GGA-PBEsol predicts that the band of the O-H stretch of hydrogen-bonded OH bonded to Si (one mode per cell) at the reacting site before the step O-HfCl3* + N2H4 → O-HfCl2(NHNH2)* + HCl (earlier: HfCl4 binds at O-H and loses Cl as HCl) on Q³ α-cristobalite SiO₂(101) surface (4.9 SiOH nm⁻²) (1.6 nm² cell) (remark: not checked against measurements; rough, from few k-points) has a sum of the two in-plane components of the infrared intensity per cell of 790 km/mol.
GGA-PBEsol gives the band of the wag of GeH2 bonded to Ge (mixed with the rock of GeH2 bonded to Ge; the lower in wavenumber of 2 such; one mode per cell) at the reacting site after the step Ge2H6(g) → Ge2H5* + H* (at the two atoms of one dimer (bare Si and bare Ge)) on (2×1) reconstruction of clean Si(001) (2.4 nm² cell) (remark: not checked against measurements; the product may have lower forms; rough, from few k-points) a sum of the two in-plane components of the infrared intensity per cell of 190 km/mol.